Calculated properties

When O on N's site with added H near the interface of Al2SiO5 on GaN(0001) (d = 4.1 Å into GaN, interface 1: Ga-polar GaN(0001)/Al$_{2}$SiO$_{5}$) is calculated with r2SCAN (remark: one site in one model; shallow levels aren't counted; its depth differs with its charge), the most stable defect charge state with the Fermi energy at the valence-band maximum of GaN is 2 e and the stable charge state for the Fermi level at the GaN conduction band minimum is 0.00 e.

When a near-interface Ga dangling bond (3 × N back bonds) with SH added, SiO$_{2}$ on polar GaN faces (d = 0.7 Å into GaN, interface 1: Ga-polar GaN(0001)/SiO$_{2}$) is calculated with TASK (remark: one site in one model; shallow levels aren't counted; a lower structure may be missing; the passivant also bonds to other atoms; a nearby site is lower; a lower state of another sort isn't counted; its depth differs with its charge), the most stable defect charge state with the Fermi energy at the valence-band maximum of GaN is 2 e and the stable charge state for the Fermi level at the GaN conduction band minimum is 0.00 e.

When an F-decorated N vacancy near the interface of Al$_{0.25}$Ga$_{0.75}$N grown pseudomorphically on GaN(0001) (1.6 Å into the Al0.25Ga0.75N from interface 2, the N face, (000-1), of GaN against Al0.25Ga0.75N) is calculated with TASK (remark: one site in one model; shallow levels aren't counted), the most stable defect charge state with the Fermi energy at the valence-band maximum of GaN is 2 e and the stable charge state for the Fermi level at the GaN conduction band minimum is 0.00 e.

When C substituting for N near the Si$_{3}$N$_{4}$/GaN interfaces on both polar faces (d = 3.9 Å into GaN, interface 1: Ga-polar GaN(0001)/Si$_{3}$N$_{4}$) is calculated with HISS (remark: one site in one model; shallow levels aren't counted), the most stable defect charge state with the Fermi energy at the valence-band maximum of GaN is 0.00 e and the stable charge state for the Fermi level at the GaN conduction band minimum is -1 e.

We ran HSE06 on (V_N + F) near the interface of GaN(0001) with overlying Al$_{2}$O$_{3}$ (d = 4.1 Å into GaN, interface 1: Ga-polar GaN(0001)/Al$_{2}$O$_{3}$) (remark: one site in one model; shallow levels aren't counted) and found that its most stable defect charge state with the Fermi energy at the valence-band maximum of GaN is 2 e and its stable charge state for the Fermi level at the GaN conduction band minimum is 0.00 e.

When a Ga vacancy near the HfO$_{2}$/GaN(0001) interface (GaN side of interface 1, the Ga-face (0001) of GaN facing HfO$_{2}$, 3.5 Å in, 4 N neighbours) is calculated with HISS (remark: one site in one model; shallow levels aren't counted; the defect moves or rebonds away from this site; includes a wider rearrangement of the stack), the most stable defect charge state with the Fermi energy at the valence-band maximum of GaN is 4 e and the stable charge state for the Fermi level at the GaN conduction band minimum is -3 e.